DFT results

r²SCAN gives Sb substituting for Ge in La3GeS2 (space group P-3m1) (1 in 4) a ΔE_sub of -0.90 eV.
PET-OMAD-S (machine-learned potential) predicts that Ga on the Si site (3-fold site) in Hf3Cu4Si4 (space group C2/m) (1 in 12) has a ΔE_sub of 0.48 eV.